Computed values

compound	symmetry	case	theory	remark	surface energy [J/m2]
ordered CsMg0.5Cd0.5Br3(10-10) surface	P-3m1, #164	d_slab = 19.7 Å	DFT-PBEsol	-	0.1
RuAsN(100) surface	Pmn21, #31	d_slab = 4.2 Å	DFT-PBEsol	-	1.7
KTiS2(11-20) surface	R-3m, #166	d_slab = 5.5 Å	DFT-PBEsol	doubtful: it includes the strain energy of another functional's geometry	0.4
ScSnSe2I(100) surface	I-4m2, #119	d_slab = 4.5 Å	PET-OMat-S (machine-learned potential)	-	0.2